MgO (space group Fm-3m), +2% uniaxial strain along [001] by PBEsol on HSE06 bands + SOC => electron mobility at 300 K (mean over directions) 275.1 cm²/(V s), electron mobility at 300 K (along the stress) 267.6 cm²/(V s), electron mobility at 300 K (across the stress, on average) 278.9 cm²/(V s); vs experiment: unstrained MgO (Fm-3m): electron mobility = 10 cm²/(V s)
rhombohedral Ba2LaRuO6 (barium lanthanum ruthenium oxide) (space group No. 148), +0.75% isotropic strain within the (0001) plane by r²SCAN+rVV10 (remark: not the ground state) => net moment 0.30 μB/atom